Relaxed structures from a DFT study of these cases:
- tricarbonyl(trimethylenemethane)ruthenium adsorbed on a full inhibitor layer of (dimethylamino)trimethylsilane (bound by SiMe3(NMe2) → SiC4H12N* + CH3*; 0.9 per nm²) on bare amorphous Al2O3
- the reaction Ru(tmm)(CO)3 → Ru(tmm)(CO)2* + CO (Ru(tmm)(CO)3 = tricarbonyl(trimethylenemethane)ruthenium) at a full inhibitor layer of (dimethylamino)trimethylsilane (bound by SiMe3(NMe2) → SiC4H12N* + CH3*; 0.9 per nm²) on bare amorphous Al2O3

They can include metastable forms and reference structures, such as a clean host or a free molecule. Learned potentials proposed many of the starting structures, and made any amorphous part.

A slab (Al36C12H27NO60RuSi), relaxed in r2SCAN+rVV10 with the first 52 atoms held:
138
Lattice="10.3634 0 0 -0.0736 10.699 0 0 0 27.5" pbc="T T F"
H 0.559 4.656 6
H 9.607 0.713 6.199
H 5.632 10.403 6.731
O 0.467 5.129 6.829
O 9.748 10.666 6.761
H 9.216 6.821 7.071
O 5.081 10.394 7.52
H 5.85 3.325 7.611
H 1.074 0.032 7.696
O 8.667 6.339 7.703
O 9.895 2.857 7.856
O 7.309 9.059 7.923
O 7.394 1.112 8.008
O 5.21 2.731 8.013
O 2.407 3.369 8.13
Al 9.449 4.684 8.081
Al 1.776 5.05 8.104
O 2.843 6.349 8.106
Al 8.641 10.293 8.097
O 1.708 0.529 8.281
Al 1.059 2.227 8.485
Al 5.694 1.061 8.626
O 7.882 4.029 8.639
O 9.609 8.793 8.656
Al 8.473 2.212 8.85
Al 5.698 9.097 8.78
Al 8.071 7.672 8.858
O 3.776 9.044 9.201
Al 3.864 3.176 9.336
O 0.419 4.942 9.326
O 9.387 0.712 9.424
Al 3.141 7.388 9.432
O 4.031 1.361 9.509
O 6.329 7.542 9.528
Al 2.936 10.63 9.5
O 5.972 10.427 9.972
Al 6.879 4.149 10.114
O 0.801 2.328 10.245
O 5.134 4.168 10.174
Al 10.305 8.272 10.16
O 1.593 7.613 10.329
O 9.011 7.104 10.36
O 7.605 2.534 10.503
O 2.728 4.054 10.619
Al 0.226 0.58 10.739
O 4.096 6.629 10.674
Al 0.954 4.024 10.781
O 1.936 10.629 10.955
O 7.274 5.504 11.122
Al 5.875 6.843 11.183
O 9.971 9.604 11.252
Al 4.009 4.947 11.604
Al 5.862 10.134 11.678
Al 8.961 6.022 11.757
Al 8.116 1.864 12.025
O 10.129 4.6 12.003
Al 1.879 7.191 12.049
O 9.794 1.38 12.162
O 6.237 8.407 12.154
O 7.272 0.357 12.422
O 0.154 7.323 12.494
O 2.468 5.624 12.617
O 5.21 5.948 12.644
O 4.382 10.556 12.591
O 4.534 3.465 12.738
Al 2.471 10.387 12.687
Al 10.095 8.979 12.897
O 2.61 8.512 12.956
O 2.236 1.443 13.351
O 7.555 2.735 13.498
O 8.531 5.889 13.476
O 0.794 10.214 13.537
Al 0.379 1.273 13.707
O 8.54 8.964 13.738
Al 6.875 8.354 13.812
Al 3.423 2.601 13.851
Al 5.889 3.196 13.895
Al 9.854 4.583 13.9
Al 7.9 10.606 14.023
O 10.338 2.917 14.294
Al 4.877 0.029 14.359
Al 2.374 5.354 14.366
Al 5.077 6.05 14.355
O 4.93 1.788 14.563
O 6.369 9.92 14.603
O 9.196 0.837 14.744
O 0.697 5.591 14.799
Al 2.725 8.363 14.765
O 2.962 3.869 14.902
O 6.049 4.652 14.903
O 3.501 6.673 14.917
O 6.424 7.079 14.86
Al 7.63 5.666 14.982
Al 8.667 2.565 15.14
O 3.558 9.828 15.099
O 8.714 4.346 15.394
O 1.22 8.175 15.602
Al 0.177 6.881 15.834
O 8.729 6.872 16.082
H 2.992 0.989 16.274
H 7.105 1.049 16.688
C 7.527 2.06 16.701
H 6.701 2.752 16.897
H 1.027 10.37 16.991
C 2.94 1.594 17.171
H 3.556 2.484 17.204
H 10.117 4.393 17.295
H 8.17 2.089 17.595
H 1.439 4.751 17.687
Si 8.737 6.861 17.743
N 0.141 6.423 17.792
O 4.32 8.496 17.759
H 9.036 9.295 17.823
C 1.087 0.251 17.91
C 1.752 1.517 17.952
H 7.769 4.596 17.987
C 0.403 4.966 17.958
C 3.814 9.438 18.174
H 6.577 5.875 18.263
H 7.405 8.812 18.273
C 7.615 5.576 18.441
H 2.076 6.948 18.431
C 8.464 8.562 18.396
H 0.916 8.272 18.478
H 0.24 0.105 18.571
C 1.041 7.207 18.662
Ru 3.065 0.268 18.983
H 0.237 4.663 18.995
C 1.828 2.113 19.252
H 2.422 3.01 19.379
H 7.741 5.482 19.523
H 8.715 8.669 19.453
C 4.695 1.003 19.663
H 0.851 6.99 19.718
H 0.993 1.992 19.934
O 5.659 1.474 20.063
C 2.405 10.049 20.549
O 2 9.495 21.469

A slab (Al36C12H27NO60RuSi), relaxed in r2SCAN+rVV10 with the first 52 atoms held:
138
Lattice="10.3634 0 0 -0.0736 10.699 0 0 0 27.5" pbc="T T F"
H 0.559 4.656 6
H 9.607 0.713 6.199
H 5.632 10.403 6.731
O 0.467 5.129 6.829
O 9.748 10.666 6.761
H 9.216 6.821 7.071
O 5.081 10.394 7.52
H 5.85 3.325 7.611
H 1.074 0.032 7.696
O 8.667 6.339 7.703
O 9.895 2.857 7.856
O 7.309 9.059 7.923
O 7.394 1.112 8.008
O 5.21 2.731 8.013
O 2.407 3.369 8.13
Al 9.449 4.684 8.081
Al 1.776 5.05 8.104
O 2.843 6.349 8.106
Al 8.641 10.293 8.097
O 1.708 0.529 8.281
Al 1.059 2.227 8.485
Al 5.694 1.061 8.626
O 7.882 4.029 8.639
O 9.609 8.793 8.656
Al 8.473 2.212 8.85
Al 5.698 9.097 8.78
Al 8.071 7.672 8.858
O 3.776 9.044 9.201
Al 3.864 3.176 9.336
O 0.419 4.942 9.326
O 9.387 0.712 9.424
Al 3.141 7.388 9.432
O 4.031 1.361 9.509
O 6.329 7.542 9.528
Al 2.936 10.63 9.5
O 5.972 10.427 9.972
Al 6.879 4.149 10.114
O 0.801 2.328 10.245
O 5.134 4.168 10.174
Al 10.305 8.272 10.16
O 1.593 7.613 10.329
O 9.011 7.104 10.36
O 7.605 2.534 10.503
O 2.728 4.054 10.619
Al 0.226 0.58 10.739
O 4.096 6.629 10.674
Al 0.954 4.024 10.781
O 1.936 10.629 10.955
O 7.274 5.504 11.122
Al 5.875 6.843 11.183
O 9.971 9.604 11.252
Al 4.009 4.947 11.604
Al 5.857 10.136 11.68
Al 8.958 6.022 11.752
Al 8.121 1.867 12.027
O 10.127 4.605 11.997
Al 1.888 7.195 12.053
O 9.798 1.377 12.167
O 6.232 8.409 12.155
O 7.269 0.361 12.414
O 0.163 7.326 12.496
O 2.476 5.625 12.622
O 5.212 5.945 12.642
O 4.379 10.554 12.607
Al 2.466 10.392 12.678
O 4.53 3.461 12.751
Al 10.098 8.979 12.896
O 2.623 8.518 12.962
O 2.242 1.438 13.347
O 7.552 2.732 13.504
O 8.529 5.901 13.467
O 0.799 10.21 13.534
Al 0.387 1.268 13.725
O 8.54 8.966 13.727
Al 6.877 8.358 13.81
Al 3.421 2.592 13.868
Al 5.888 3.193 13.903
Al 9.855 4.59 13.89
Al 7.902 10.609 14.009
O 10.338 2.924 14.277
Al 4.876 0.02 14.374
Al 2.379 5.343 14.372
Al 5.08 6.048 14.352
O 4.93 1.781 14.586
O 6.379 9.926 14.603
O 9.187 0.843 14.735
O 0.702 5.588 14.79
Al 2.735 8.36 14.769
O 2.951 3.855 14.919
O 6.054 4.654 14.904
O 3.506 6.663 14.924
O 6.42 7.084 14.86
Al 7.633 5.677 14.975
Al 8.687 2.575 15.134
O 3.616 9.782 15.165
O 8.72 4.362 15.382
O 1.229 8.171 15.597
Al 0.181 6.881 15.816
O 8.733 6.904 16.053
O 1.318 1.046 16.36
C 7.613 2.114 16.744
H 7.223 1.093 16.797
H 6.773 2.798 16.905
H 4.769 0.931 17.158
H 9.951 4.447 17.313
C 1.8 0.9 17.385
H 3.777 9.357 17.455
H 8.27 2.223 17.622
H 1.297 4.689 17.702
Si 8.747 6.994 17.71
H 9.29 9.393 17.73
N 0.12 6.449 17.777
H 7.638 4.809 18.047
C 0.279 4.979 17.969
H 7.583 9.095 18.043
C 4.735 1.049 18.233
H 6.531 6.17 18.286
C 8.594 8.743 18.27
H 2.086 6.832 18.404
H 1.037 8.249 18.399
C 7.55 5.813 18.468
C 3.765 9.526 18.527
H 5.226 1.931 18.624
C 1.077 7.186 18.625
H 0.096 4.709 19.012
Ru 2.696 0.687 19.074
C 4.547 10.594 19.066
H 3.549 8.68 19.169
H 8.763 8.87 19.34
H 7.682 5.747 19.551
C 2.447 2.464 19.713
H 0.872 7.02 19.687
O 2.359 3.531 20.124
C 1.21 10.565 20.061
C 4.387 0.174 20.452
O 0.393 10.051 20.683
H 4.869 1.036 20.897
H 4.103 10.048 21.121

A slab (Al36C12H27NO60RuSi), relaxed in r2SCAN+rVV10 with the first 52 atoms held:
138
Lattice="10.3634 0 0 -0.0736 10.699 0 0 0 27.5" pbc="T T F"
H 0.559 4.656 6
H 9.607 0.713 6.199
H 5.632 10.403 6.731
O 0.467 5.129 6.829
O 9.748 10.666 6.761
H 9.216 6.821 7.071
O 5.081 10.394 7.52
H 5.85 3.325 7.611
H 1.074 0.032 7.696
O 8.667 6.339 7.703
O 9.895 2.857 7.856
O 7.309 9.059 7.923
O 7.394 1.112 8.008
O 5.21 2.731 8.013
O 2.407 3.369 8.13
Al 9.449 4.684 8.081
Al 1.776 5.05 8.104
O 2.843 6.349 8.106
Al 8.641 10.293 8.097
O 1.708 0.529 8.281
Al 1.059 2.227 8.485
Al 5.694 1.061 8.626
O 7.882 4.029 8.639
O 9.609 8.793 8.656
Al 8.473 2.212 8.85
Al 5.698 9.097 8.78
Al 8.071 7.672 8.858
O 3.776 9.044 9.201
Al 3.864 3.176 9.336
O 0.419 4.942 9.326
O 9.387 0.712 9.424
Al 3.141 7.388 9.432
O 4.031 1.361 9.509
O 6.329 7.542 9.528
Al 2.936 10.63 9.5
O 5.972 10.427 9.972
Al 6.879 4.149 10.114
O 0.801 2.328 10.245
O 5.134 4.168 10.174
Al 10.305 8.272 10.16
O 1.593 7.613 10.329
O 9.011 7.104 10.36
O 7.605 2.534 10.503
O 2.728 4.054 10.619
Al 0.226 0.58 10.739
O 4.096 6.629 10.674
Al 0.954 4.024 10.781
O 1.936 10.629 10.955
O 7.274 5.504 11.122
Al 5.875 6.843 11.183
O 9.971 9.604 11.252
Al 4.009 4.947 11.604
Al 5.861 10.135 11.679
Al 8.96 6.021 11.756
Al 8.117 1.865 12.025
O 10.127 4.599 12.001
Al 1.884 7.193 12.051
O 9.794 1.38 12.164
O 6.236 8.408 12.154
O 7.272 0.358 12.42
O 0.159 7.324 12.494
O 2.473 5.625 12.617
O 5.211 5.946 12.643
O 4.381 10.556 12.597
O 4.534 3.462 12.741
Al 2.469 10.39 12.683
Al 10.098 8.979 12.898
O 2.62 8.517 12.954
O 2.237 1.442 13.353
O 7.555 2.732 13.501
O 8.53 5.892 13.473
O 0.795 10.215 13.533
Al 0.379 1.272 13.71
O 8.541 8.966 13.734
Al 6.877 8.356 13.811
Al 3.423 2.598 13.855
Al 5.89 3.196 13.898
Al 9.852 4.581 13.896
Al 7.901 10.607 14.019
O 10.336 2.916 14.292
Al 4.875 0.023 14.365
Al 2.377 5.348 14.367
Al 5.079 6.049 14.354
O 4.931 1.784 14.569
O 6.372 9.922 14.602
O 9.193 0.838 14.748
O 0.699 5.583 14.788
Al 2.735 8.362 14.763
O 2.959 3.862 14.907
O 6.052 4.652 14.904
O 3.504 6.669 14.92
O 6.422 7.081 14.858
Al 7.632 5.673 14.983
Al 8.672 2.569 15.143
O 3.572 9.819 15.127
O 8.715 4.352 15.392
O 1.213 8.179 15.563
Al 0.174 6.885 15.8
O 8.729 6.895 16.061
H 1.904 0.156 16.418
H 7.122 1.073 16.729
C 7.548 2.083 16.72
H 3.957 1.523 16.758
H 6.729 2.784 16.908
C 1.483 0.632 17.298
H 10.031 4.437 17.321
H 0.43 0.462 17.49
H 8.2 2.13 17.607
C 3.498 1.922 17.651
H 1.372 4.732 17.682
Si 8.768 6.97 17.722
H 9.265 9.367 17.723
C 2.084 1.82 17.815
N 0.151 6.46 17.756
C 0.351 4.999 17.96
O 4.388 8.703 18.045
H 4.018 2.75 18.118
H 7.7 4.765 18.06
H 7.581 9.049 18.134
H 6.576 6.11 18.32
H 2.124 6.895 18.339
H 1.042 8.285 18.331
C 8.608 8.711 18.3
C 3.771 9.586 18.434
C 7.601 5.765 18.487
C 1.11 7.227 18.574
H 0.186 4.736 19.007
Ru 2.814 0.359 19.109
C 1.605 2.227 19.106
H 0.558 2.074 19.345
H 8.84 8.835 19.36
H 2.09 3.058 19.604
H 7.745 5.696 19.568
H 0.925 7.077 19.641
C 1.539 10.092 20.23
C 4.049 0.861 20.475
O 0.782 9.574 20.921
O 4.795 1.207 21.273

A slab (Al36C5H21NO57Si), relaxed in r2SCAN+rVV10 with the first 52 atoms held:
121
Lattice="10.3634 0 0 -0.0736 10.699 0 0 0 27.5" pbc="T T F"
H 0.559 4.656 6
H 9.607 0.713 6.199
H 5.632 10.403 6.731
O 0.467 5.129 6.829
O 9.748 10.666 6.761
H 9.216 6.821 7.071
O 5.081 10.394 7.52
H 5.85 3.325 7.611
H 1.074 0.032 7.696
O 8.667 6.339 7.703
O 9.895 2.857 7.856
O 7.309 9.059 7.923
O 7.394 1.112 8.008
O 5.21 2.731 8.013
O 2.407 3.369 8.13
Al 9.449 4.684 8.081
Al 1.776 5.05 8.104
O 2.843 6.349 8.106
Al 8.641 10.293 8.097
O 1.708 0.529 8.281
Al 1.059 2.227 8.485
Al 5.694 1.061 8.626
O 7.882 4.029 8.639
O 9.609 8.793 8.656
Al 8.473 2.212 8.85
Al 5.698 9.097 8.78
Al 8.071 7.672 8.858
O 3.776 9.044 9.201
Al 3.864 3.176 9.336
O 0.419 4.942 9.326
O 9.387 0.712 9.424
Al 3.141 7.388 9.432
O 4.031 1.361 9.509
O 6.329 7.542 9.528
Al 2.936 10.63 9.5
O 5.972 10.427 9.972
Al 6.879 4.149 10.114
O 0.801 2.328 10.245
O 5.134 4.168 10.174
Al 10.305 8.272 10.16
O 1.593 7.613 10.329
O 9.011 7.104 10.36
O 7.605 2.534 10.503
O 2.728 4.054 10.619
Al 0.226 0.58 10.739
O 4.096 6.629 10.674
Al 0.954 4.024 10.781
O 1.936 10.629 10.955
O 7.274 5.504 11.122
Al 5.875 6.843 11.183
O 9.971 9.604 11.252
Al 4.009 4.947 11.604
Al 5.896 10.141 11.686
Al 8.951 6.009 11.767
Al 8.111 1.903 12.024
O 10.119 4.568 12.003
Al 1.863 7.189 12.05
O 9.801 1.395 12.185
O 6.278 8.412 12.173
O 7.293 0.376 12.447
O 0.133 7.325 12.504
O 2.452 5.628 12.622
O 5.208 5.954 12.647
O 4.406 10.544 12.596
O 4.491 3.492 12.74
Al 2.5 10.391 12.669
O 2.606 8.527 12.925
Al 10.098 8.994 12.91
O 2.293 1.433 13.335
O 7.508 2.928 13.267
O 8.548 5.82 13.509
O 0.79 10.244 13.538
Al 0.45 1.291 13.659
Al 5.914 3.231 13.814
Al 6.899 8.385 13.846
O 8.564 9.03 13.797
Al 3.447 2.611 13.885
Al 9.805 4.478 13.867
Al 7.9 10.685 14.062
Al 4.879 0.04 14.369
O 0.205 2.913 14.351
Al 2.355 5.329 14.37
Al 5.079 6.058 14.357
O 4.977 1.803 14.55
O 6.384 9.951 14.64
Al 2.729 8.363 14.726
O 0.658 5.514 14.798
O 9.108 0.974 14.862
O 2.97 3.867 14.942
O 6.028 4.642 14.919
O 3.488 6.67 14.916
O 6.453 7.066 14.853
Al 7.621 5.565 14.99
O 3.588 9.798 15.112
O 8.682 4.176 15.421
O 1.162 8.171 15.434
Al 9.365 2.563 15.664
Al 0.149 6.872 15.729
O 8.724 6.753 16.075
H 9.12 9.476 17.362
C 9.782 2.158 17.543
H 10.247 4.634 17.548
Si 8.789 7.072 17.697
H 9.589 1.104 17.753
H 0.48 2.327 17.761
H 1.562 5.095 17.84
N 0.202 6.717 17.756
H 7.451 9.093 17.76
C 8.49 8.863 18.011
C 0.525 5.313 18.107
H 0.921 8.672 18.12
H 2.14 7.405 18.199
H 9.211 2.74 18.273
H 7.895 4.87 18.348
H 6.686 6.149 18.514
C 1.107 7.653 18.451
C 7.74 5.902 18.666
H 8.665 9.162 19.047
H 0.387 5.132 19.178
H 0.982 7.581 19.536
H 7.942 5.968 19.738

A slab (Al36C12H27NO60RuSi), relaxed in r2SCAN+rVV10 with the first 52 atoms held:
138
Lattice="10.3634 0 0 -0.0736 10.699 0 0 0 27.5" pbc="T T F"
H 0.559 4.656 6
H 9.607 0.713 6.199
H 5.632 10.403 6.731
O 0.467 5.129 6.829
O 9.748 10.666 6.761
H 9.216 6.821 7.071
O 5.081 10.394 7.52
H 5.85 3.325 7.611
H 1.074 0.032 7.696
O 8.667 6.339 7.703
O 9.895 2.857 7.856
O 7.309 9.059 7.923
O 7.394 1.112 8.008
O 5.21 2.731 8.013
O 2.407 3.369 8.13
Al 9.449 4.684 8.081
Al 1.776 5.05 8.104
O 2.843 6.349 8.106
Al 8.641 10.293 8.097
O 1.708 0.529 8.281
Al 1.059 2.227 8.485
Al 5.694 1.061 8.626
O 7.882 4.029 8.639
O 9.609 8.793 8.656
Al 8.473 2.212 8.85
Al 5.698 9.097 8.78
Al 8.071 7.672 8.858
O 3.776 9.044 9.201
Al 3.864 3.176 9.336
O 0.419 4.942 9.326
O 9.387 0.712 9.424
Al 3.141 7.388 9.432
O 4.031 1.361 9.509
O 6.329 7.542 9.528
Al 2.936 10.63 9.5
O 5.972 10.427 9.972
Al 6.879 4.149 10.114
O 0.801 2.328 10.245
O 5.134 4.168 10.174
Al 10.305 8.272 10.16
O 1.593 7.613 10.329
O 9.011 7.104 10.36
O 7.605 2.534 10.503
O 2.728 4.054 10.619
Al 0.226 0.58 10.739
O 4.096 6.629 10.674
Al 0.954 4.024 10.781
O 1.936 10.629 10.955
O 7.274 5.504 11.122
Al 5.875 6.843 11.183
O 9.971 9.604 11.252
Al 4.009 4.947 11.604
Al 5.859 10.128 11.68
Al 8.954 6.034 11.756
Al 8.137 1.867 12.029
O 10.113 4.609 11.995
Al 1.898 7.195 12.055
O 6.24 8.401 12.145
O 9.815 1.374 12.175
O 7.278 0.356 12.383
O 0.174 7.324 12.484
O 2.472 5.618 12.618
O 5.208 5.95 12.65
O 4.376 10.526 12.626
O 4.544 3.463 12.737
Al 2.464 10.385 12.66
Al 10.109 8.972 12.897
O 2.635 8.514 12.988
O 2.264 1.431 13.291
O 7.55 2.703 13.526
O 8.519 5.947 13.476
O 0.817 10.197 13.536
Al 0.418 1.256 13.748
O 8.549 8.951 13.719
Al 3.43 2.586 13.827
Al 6.892 8.332 13.795
Al 5.896 3.202 13.892
Al 9.841 4.606 13.879
Al 7.904 10.592 13.967
O -0.012 2.935 14.256
Al 4.885 0.018 14.381
Al 2.361 5.33 14.367
Al 5.077 6.051 14.364
O 4.936 1.78 14.57
O 6.376 9.909 14.552
O 9.171 0.835 14.696
O 0.687 5.591 14.795
Al 2.708 8.334 14.796
O 2.92 3.824 14.89
O 6.047 4.651 14.908
O 3.491 6.65 14.919
O 6.42 7.087 14.871
Al 7.628 5.688 14.995
Al 8.748 2.566 15.161
O 3.604 9.785 15.21
O 8.696 4.349 15.331
O 1.194 8.146 15.601
Al 0.183 6.839 15.903
C 1.182 1.452 16.067
O 8.733 6.819 16.183
H 6.239 0.508 16.671
H 4.287 1.961 16.983
C 8.208 2.107 17.017
H 10.179 4.247 16.992
O 1.129 1.907 17.096
H 8.298 1.047 17.252
H 7.207 2.427 17.321
H 1.491 4.535 17.492
Ru 3.802 9.85 17.484
C 5.875 10.634 17.538
H 8.904 2.621 17.69
C 4.243 8.041 17.676
C 0.444 4.705 17.751
N 0.182 6.172 17.807
Si 8.777 6.61 17.843
C 4.051 1.382 17.869
H 7.759 4.354 17.888
C 1.982 9.83 17.934
H 6.628 9.954 17.907
O 4.581 6.971 17.965
H 6.613 5.636 18.316
H 8.996 9.045 18.298
C 7.645 5.291 18.428
O 0.918 9.951 18.369
C 5.044 0.551 18.453
H 3.266 1.771 18.505
H 2.097 6.602 18.576
H 0.239 4.248 18.722
C 8.535 8.18 18.774
C 1.053 6.752 18.851
H 7.459 8.352 18.855
H 0.864 7.812 18.963
H 7.802 5.096 19.493
C 4.474 10.365 19.476
H 0.872 6.249 19.806
H 8.926 8.105 19.792
H 5.157 9.646 19.913
H 3.773 0.031 20.141

A slab (Al36C11H27NO59RuSi), relaxed in r2SCAN+rVV10 with the first 52 atoms held:
136
Lattice="10.3634 0 0 -0.0736 10.699 0 0 0 27.5" pbc="T T F"
H 0.559 4.656 6
H 9.607 0.713 6.199
H 5.632 10.403 6.731
O 0.467 5.129 6.829
O 9.748 10.666 6.761
H 9.216 6.821 7.071
O 5.081 10.394 7.52
H 5.85 3.325 7.611
H 1.074 0.032 7.696
O 8.667 6.339 7.703
O 9.895 2.857 7.856
O 7.309 9.059 7.923
O 7.394 1.112 8.008
O 5.21 2.731 8.013
O 2.407 3.369 8.13
Al 9.449 4.684 8.081
Al 1.776 5.05 8.104
O 2.843 6.349 8.106
Al 8.641 10.293 8.097
O 1.708 0.529 8.281
Al 1.059 2.227 8.485
Al 5.694 1.061 8.626
O 7.882 4.029 8.639
O 9.609 8.793 8.656
Al 8.473 2.212 8.85
Al 5.698 9.097 8.78
Al 8.071 7.672 8.858
O 3.776 9.044 9.201
Al 3.864 3.176 9.336
O 0.419 4.942 9.326
O 9.387 0.712 9.424
Al 3.141 7.388 9.432
O 4.031 1.361 9.509
O 6.329 7.542 9.528
Al 2.936 10.63 9.5
O 5.972 10.427 9.972
Al 6.879 4.149 10.114
O 0.801 2.328 10.245
O 5.134 4.168 10.174
Al 10.305 8.272 10.16
O 1.593 7.613 10.329
O 9.011 7.104 10.36
O 7.605 2.534 10.503
O 2.728 4.054 10.619
Al 0.226 0.58 10.739
O 4.096 6.629 10.674
Al 0.954 4.024 10.781
O 1.936 10.629 10.955
O 7.274 5.504 11.122
Al 5.875 6.843 11.183
O 9.971 9.604 11.252
Al 4.009 4.947 11.604
Al 5.861 10.13 11.68
Al 8.961 6.024 11.757
Al 8.12 1.87 12.034
O 10.123 4.594 12.004
Al 1.89 7.198 12.051
O 9.803 1.392 12.156
O 6.233 8.405 12.154
O 7.276 0.352 12.402
O 0.165 7.323 12.487
O 2.466 5.627 12.622
O 5.205 5.944 12.646
O 4.382 10.543 12.619
O 4.546 3.454 12.72
Al 2.471 10.393 12.672
Al 10.1 8.973 12.902
O 2.632 8.522 12.964
O 2.255 1.437 13.344
O 7.563 2.708 13.523
O 8.529 5.905 13.471
O 0.806 10.213 13.525
Al 0.393 1.269 13.693
O 8.538 8.959 13.727
Al 3.435 2.605 13.838
Al 6.877 8.346 13.811
Al 5.908 3.202 13.873
Al 9.846 4.575 13.893
Al 7.902 10.603 13.996
O 0.035 2.917 14.305
Al 4.888 0.041 14.378
Al 2.357 5.356 14.375
Al 5.065 6.04 14.36
O 4.947 1.796 14.561
O 6.373 9.923 14.595
O 9.199 0.833 14.7
O 0.681 5.571 14.82
Al 2.703 8.347 14.768
O 2.985 3.878 14.884
O 6.047 4.644 14.9
O 3.492 6.678 14.92
O 6.409 7.076 14.856
Al 7.622 5.662 14.973
O 3.558 9.83 15.145
Al 8.824 2.547 15.243
O 8.699 4.329 15.354
O 1.169 8.142 15.525
Al 0.148 6.856 15.87
O 8.698 6.841 16.091
H 3.804 2.337 16.669
H 5.896 1.004 16.866
C 8.313 2.052 17.09
H 8.212 0.977 17.246
H 10.135 4.364 17.202
C 1.539 10.199 17.443
Ru 3.419 10.236 17.381
C 3.438 1.797 17.533
H 7.416 2.531 17.49
O 0.406 10.359 17.599
C 5.475 0.5 17.726
H 9.145 2.363 17.739
H 1.412 4.735 17.767
N 0.069 6.374 17.827
Si 8.652 6.772 17.755
C 3.942 8.492 17.822
H 7.757 4.469 17.925
C 0.349 4.913 17.944
H 2.517 2.168 17.968
H 8.859 9.222 18.083
H 6.508 5.707 18.157
O 4.33 7.48 18.238
H 7.212 8.607 18.277
H 6.107 10.638 18.325
C 4.36 1.116 18.378
C 7.547 5.438 18.373
C 8.265 8.408 18.497
H 1.937 6.905 18.647
H 0.709 8.174 18.744
C 0.881 7.105 18.823
H 0.089 4.559 18.945
C 3.75 0.295 19.39
H 7.625 5.343 19.46
H 8.38 8.407 19.583
H 0.628 6.771 19.834
H 2.842 0.648 19.866
H 4.317 10.381 20.013
